{"compound": "As_Se-substituted γ-InSe (R3m) at an As fraction of 6.25% on the Se site, 1.1×10²¹ cm⁻³", "system": "bulk layered host, neutral dopants in periodic supercell geometry at the site neighboring 3 In (bottom half of the layer in z), lattice held at undoped r2SCAN+rVV10 values, site sym. 3m, w/o SOC", "method": "HSE06 on r2SCAN+rVV10 geometries", "remark": "not checked against measurements; another form is close in energy, and other methods may prefer it; the mass is rough, as the band is strongly mixed", "zone-folding-corrected Fermi velocity ratio vF(doped)/vF(undoped band)": 0.99}
{"compound": "Si3Ge:Pb (P-4m2, [Pb] = 7.5×10²⁰ cm⁻³, 6.25% of Ge sites)", "system": "ordered alloy phase, periodic dopants in the neutral charge state, undoped r2SCAN lattice vectors, spin-orbit effects omitted", "method": "HSE06 on r2SCAN geometries", "remark": "not checked against measurements", "conduction electron group velocity as a fraction of the undoped band's at the filling level for one electron per dopant atom, corrected for folding by the dopant superlattice": 1, "spectral weight retained by the unfolded CB at the energy that one electron per dopant would fill it to [%]": 98, "relative Pb weight in conduction-band states at the one-electron-per-dopant filling level [%]": 2.3, "wavefunction weight of the undoped conduction band on the replaced atom, at the nominal Fermi level for one electron per impurity atom [%]": 1.7}
{"compound": "BP (F-43m) with Sn on 3.12% of the B sites (1.3×10²¹ cm⁻³)", "system": "periodic array of neutral dopants, at the undoped r2SCAN lattice, no spin-orbit coupling", "method": "LAK on r2SCAN geometries", "remark": "not checked against measurements", "zone-folding-corrected Fermi velocity ratio vF(doped)/vF(undoped band)": 1, "band-unfolding weight on the Fermi surface [%]": 79, "relative Sn weight in the band's Fermi-surface states [%]": 6.6, "projected weight of the undoped band on the atom to be replaced, at the Fermi surface [%]": 1.2}
{"compound": "heavily doped InGaZnO4 (R3m) in which 1.4×10²¹ yttrium atoms per cm³ replace 11.1% of the gallium atoms", "system": "crystalline, separate Ga and Zn layers, periodic dopants (q = 0), undoped r2SCAN cell, w/o SOC", "method": "HSE06 on r2SCAN geometries", "remark": "not checked against measurements", "conduction electron group velocity as a fraction of the undoped band's at the filling level for one electron per dopant atom, corrected for folding by the dopant superlattice": 1, "spectral weight retained by the unfolded CB at the energy that one electron per dopant would fill it to [%]": 95, "relative Y weight in conduction-band states at the one-electron-per-dopant filling level [%]": 1.2, "wavefunction weight of the undoped conduction band on the replaced atom, at the nominal Fermi level for one electron per impurity atom [%]": 1.8}
{"compound": "Si3Ge:N (P-4m2, [N] = 2.5×10²⁰ cm⁻³, 0.694% of Si sites)", "system": "ordered alloy, neutral-dopant supercell, site adjacent to 4 Si atoms, cell held at the pristine r2SCAN lattice, mirror-only site symmetry, spin-orbit coupling omitted", "method": "r2SCAN", "remark": "not checked against measurements", "conduction electron group velocity as a fraction of the undoped band's at the filling level for one electron per dopant atom, corrected for folding by the dopant superlattice": 0.94, "spectral weight retained by the unfolded CB at the energy that one electron per dopant would fill it to [%]": 91, "relative N weight in conduction-band states at the one-electron-per-dopant filling level [%]": 0.6, "wavefunction weight of the undoped conduction band on the replaced atom, at the nominal Fermi level for one electron per impurity atom [%]": 0.2}
{"compound": "GaN:F (P6_3mc, N_F = 6.1×10²⁰ cm⁻³, substitutional on 1.39% of the N sublattice)", "system": "supercell with periodic neutral dopants, lattice constants from r2SCAN for the undoped host, m site, no spin-orbit", "method": "r2SCAN", "remark": "not checked against measurements; another form is close in energy, and other methods may prefer it", "conduction electron group velocity as a fraction of the undoped band's at the filling level for one electron per dopant atom, corrected for folding by the dopant superlattice": 0.91, "spectral weight retained by the unfolded CB at the energy that one electron per dopant would fill it to [%]": 88, "relative F weight in conduction-band states at the one-electron-per-dopant filling level [%]": 0.5, "wavefunction weight of the undoped conduction band on the replaced atom, at the nominal Fermi level for one electron per impurity atom [%]": 0.9}
{"compound": "GaN:Sn (P63mc, [Sn] = 2.7×10²¹ cm⁻³, 6.25% of N sites)", "system": "periodic dopants in charge state q = 0, undoped lattice parameters from r2SCAN, w/o SOC", "method": "r2SCAN", "remark": "not checked against measurements", "normalised unfolded VB group velocity vs. the undoped VB, at the one-hole-per-dopant Fermi level": 0.94, "spectral weight remaining in the unfolded VB where the Fermi level would lie for one hole per dopant [%]": 53, "fraction of valence-band states on Sn at the Fermi energy set by one hole per dopant [%]": 0.3, "share of the band on the replaced atom before doping, valence band, at the level that one hole per dopant would reach [%]": 4.8}
{"compound": "ZnTe (F-43m) with As on 6.25% of the Te sites (1.1×10²¹ cm⁻³)", "system": "periodic array of neutral dopants, at the undoped r2SCAN+rVV10 lattice, no spin-orbit coupling", "method": "HSE06 on r2SCAN geometries", "remark": "not checked against measurements", "zone-folding-corrected Fermi velocity ratio vF(doped)/vF(undoped band)": 1.01, "band-unfolding weight on the Fermi surface [%]": 88, "relative As weight in the band's Fermi-surface states [%]": 8.6, "projected weight of the undoped band on the atom to be replaced, at the Fermi surface [%]": 5.3}
{"compound": "MgZnO2 (Pmc21) with In on 3.12% of the Mg sites (6.6×10²⁰ cm⁻³)", "system": "ordered alloy, periodic array of neutral dopants, at the undoped r2SCAN lattice, no spin-orbit coupling", "method": "r2SCAN", "remark": "not checked against measurements", "zone-folding-corrected Fermi velocity ratio vF(doped)/vF(undoped band)": 0.93, "band-unfolding weight on the Fermi surface [%]": 76, "relative In weight in the band's Fermi-surface states [%]": 15, "projected weight of the undoped band on the atom to be replaced, at the Fermi surface [%]": 0.3}
{"compound": "AlP (F-43m) with Sn on 6.25% of the Al sites (1.5×10²¹ cm⁻³)", "system": "periodic array of neutral dopants, at the undoped r2SCAN lattice, no spin-orbit coupling", "method": "r2SCAN", "remark": "not checked against measurements", "zone-folding-corrected Fermi velocity ratio vF(doped)/vF(undoped band)": 0.92, "band-unfolding weight on the Fermi surface [%]": 89, "relative Sn weight in the band's Fermi-surface states [%]": 15, "projected weight of the undoped band on the atom to be replaced, at the Fermi surface [%]": 3.6}
{"compound": "Ge_Sn-doped Zn2SnO4 (P4122) at 25% site fraction, 3.1×10²¹ Ge/cm³", "system": "periodic dopants in charge state q = 0, undoped lattice parameters from r2SCAN, w/o SOC", "method": "r2SCAN", "remark": "not checked against measurements", "conduction electron group velocity as a fraction of the undoped band's at the filling level for one electron per dopant atom, corrected for folding by the dopant superlattice": 1, "spectral weight retained by the unfolded CB at the energy that one electron per dopant would fill it to [%]": 98, "relative Ge weight in conduction-band states at the one-electron-per-dopant filling level [%]": 4.9, "wavefunction weight of the undoped conduction band on the replaced atom, at the nominal Fermi level for one electron per impurity atom [%]": 5.5}
{"compound": "Mg-substituted BAs (F-43m, 1.56% Mg occupancy on the B site, 5.7×10²⁰ cm⁻³)", "system": "periodic dopants in charge state q = 0, undoped lattice parameters from r2SCAN, w/o SOC", "method": "LAK on r2SCAN geometries", "remark": "not checked against measurements; the mass is rough, as the band is strongly mixed", "zone-folding-corrected Fermi velocity ratio vF(doped)/vF(undoped band)": 0.77}